crystal  system  method  remark  result
3C-SiC (F-43m) with Sb on 3.12% of the C sites (1.5×10²¹ cm⁻³)  periodic array of neutral dopants, at the undoped r2SCAN lattice  r²SCAN  not checked against measurements  SOC-induced change in E_F − E_CBM (undoped host, rigid-band approximation, same electron concentration) 0.000 eV
cubic SiC (3C, F-43m) doped with 4.5×10²⁰ cm⁻³ As (0.926% of the Si sites)  host at its undoped r2SCAN lattice constants, with an ordered array of neutral impurities  r²SCAN  not checked against measurements  SOC-induced change in E_F − E_CBM (undoped host, rigid-band approximation, same electron concentration) -0.001 eV
Ga-substituted Si3Ge (P-4m2, 3.12% of Ge atoms replaced, dopant density 3.8×10²⁰ cm⁻³)  ordered alloy, neutral dopants in a periodic supercell, undoped r2SCAN lattice parameters  r²SCAN  not checked against measurements  spin-orbit-induced change in the band-filling energy E_v − E_F of the undoped host at equivalent rigid-band hole doping 0.036 eV
Zn-site-doped ZnO (P63mc, [Ga]/([Ga]+[Zn]) = 2.78%, N_Ga = 1.2×10²¹ cm⁻³)  host at its undoped r2SCAN lattice constants, with an ordered array of neutral impurities  r²SCAN  not checked against measurements  SOC-induced change in E_F − E_CBM (undoped host, rigid-band approximation, same electron concentration) 0.001 eV